BiTe (bismuth monotelluride) [#164] by r²SCAN+rVV10 -> nearest neighbours (Bi–Bi) 3.04 Å, nearest neighbours (Bi–Te) 3.06 Å
ordered AgInTe<sub>0.5</sub>Se<sub>1.5</sub> [#5] by r²SCAN+rVV10 -> nearest neighbours (In–Se) 2.60 Å, nearest neighbours (Ag–Se) 2.64 Å, nearest neighbours (Ag–Te) 2.77 Å
Gd<sub>4</sub>Zr<sub>3</sub>O<sub>12</sub> [#2] by DFT-r2SCAN -> nearest neighbours (Zr–O) 2.06 Å, nearest neighbours (Gd–O) 2.25 Å
β1-NiZn [P4/mmm] by DFT-r2SCAN -> nearest neighbours (Ni–Zn) 2.48 Å
CaIn<sub>5</sub>O<sub>8</sub> [#216] by DFT-r2SCAN -> nearest neighbours (In–O) 2.18 Å, nearest neighbours (Ca–O) 2.24 Å
Ba<sub>3</sub>Mn<sub>2</sub>WO<sub>9</sub> [#164] by DFT-r2SCAN -> nearest neighbours (W–O) 1.93 Å, nearest neighbours (Mn–O) 1.96 Å, nearest neighbours (Ba–O) 2.81 Å
GeTaSe4 [C2/m] by r²SCAN+rVV10 -> nearest neighbours (Ta–Se) 2.58 Å, nearest neighbours (Ge–Se) 2.60 Å
ordered In<sub>0.25</sub>Al<sub>0.75</sub>As [#215] by DFT-r2SCAN -> nearest neighbours (Al–As) 2.47 Å, nearest neighbours (In–As) 2.61 Å
PdAg2S [Cmcm] by DFT-r2SCAN -> nearest neighbours (Pd–S) 2.31 Å, nearest neighbours (Ag–S) 2.60 Å
alpha-Sr2CrO4 [I4/mmm] by r²SCAN+U -> nearest neighbours (Cr–O) 1.92 Å, nearest neighbours (Sr–O) 2.51 Å
ordered In<sub>0.125</sub>Al<sub>0.875</sub>N [#8] by DFT-r2SCAN -> nearest neighbours (Al–N) 1.86 Å, nearest neighbours (In–N) 2.08 Å
lutetium nickelate perovskite [#14] by r²SCAN+U -> nearest neighbours (Ni–O) 1.89 Å, nearest neighbours (Lu–O) 2.18 Å
Sm<sub>2</sub>Ru<sub>2</sub>O<sub>7</sub> pyrochlore by DFT-r2SCAN -> nearest neighbours (Ru–O) 2.01 Å, nearest neighbours (Sm–O) 2.23 Å
SrIr<sub>2</sub>P<sub>2</sub> [#154] by DFT-r2SCAN -> nearest neighbours (Ir–P) 2.27 Å, nearest neighbours (Sr–P) 3.08 Å
SrZn [#166] by r²SCAN+rVV10 -> nearest neighbours (Zn–Zn) 2.59 Å, nearest neighbours (Sr–Zn) 3.29 Å
ZnF2 [Pbcn] by DFT-r2SCAN -> nearest neighbours (Zn–F) 1.99 Å
SrZr<sub>4</sub>(PO<sub>4</sub>)<sub>6</sub> [#148] by DFT-r2SCAN -> nearest neighbours (P–O) 1.52 Å, nearest neighbours (Zr–O) 2.02 Å, nearest neighbours (Sr–O) 2.60 Å
CrTa<sub>3</sub>(PO<sub>4</sub>)<sub>6</sub> [#146] by r²SCAN+U -> nearest neighbours (P–O) 1.49 Å, nearest neighbours (Ta–O) 1.94 Å, nearest neighbours (Cr–O) 1.97 Å
ordered Sn<sub>0.875</sub>Ge<sub>0.125</sub>O<sub>2</sub> [#71] by DFT-r2SCAN -> nearest neighbours (Ge–O) 1.92 Å, nearest neighbours (Sn–O) 2.02 Å
NiIrF6 [P-31c] by DFT-r2SCAN -> nearest neighbours (Ir–F) 1.95 Å, nearest neighbours (Ni–F) 1.99 Å
PrOsPO [#129] by DFT-r2SCAN -> nearest neighbours (Os–P) 2.34 Å, nearest neighbours (Pr–O) 2.36 Å
K<sub>2</sub>CdSb(SH)S<sub>3</sub> [#2] by r²SCAN+rVV10 -> nearest neighbours (H–S) 1.35 Å, nearest neighbours (Sb–S) 2.42 Å, nearest neighbours (Cd–S) 2.52 Å, nearest neighbours (K–S) 3.21 Å
MnNb<sub>3</sub>O<sub>6</sub> [#12] by r²SCAN+U -> nearest neighbours (Nb–O) 2.01 Å, nearest neighbours (Mn–O) 2.23 Å
Ge<sub>2</sub>SeI<sub>2</sub> [#166] by r²SCAN+rVV10 -> nearest neighbours (Ge–Se) 2.83 Å, nearest neighbours (Ge–I) 2.99 Å
Ru<sub>2</sub>O<sub>5</sub> [#15] by DFT-r2SCAN -> nearest neighbours (Ru–O) 1.84 Å
Nb<sub>3</sub>MoO<sub>8</sub> [#8] by DFT-r2SCAN -> nearest neighbours (Nb–O) 1.83 Å, nearest neighbours (Mo–O) 1.96 Å
Sr<sub>3</sub>Cr<sub>2</sub>O<sub>8</sub> [#5] by r²SCAN+U -> nearest neighbours (Cr–O) 1.68 Å, nearest neighbours (Sr–O) 2.43 Å
InMoO<sub>4</sub> [#14] by r²SCAN+U -> nearest neighbours (Mo–O) 1.84 Å, nearest neighbours (In–O) 2.10 Å
TaNi<sub>2</sub>TeSe [#62] by r²SCAN+rVV10 -> nearest neighbours (Ni–Se) 2.35 Å, nearest neighbours (Ni–Te) 2.53 Å, nearest neighbours (Ta–Se) 2.65 Å
Rh4Si5 [P21/m] by DFT-r2SCAN -> nearest neighbours (Rh–Si) 2.30 Å
BaCoO<sub>2</sub> [#152] by r²SCAN+U -> nearest neighbours (Co–O) 1.93 Å, nearest neighbours (Ba–O) 2.67 Å
Ba2Cu2Si [R-3m] by r²SCAN+rVV10 -> nearest neighbours (Cu–Si) 2.43 Å, nearest neighbours (Ba–Cu) 3.12 Å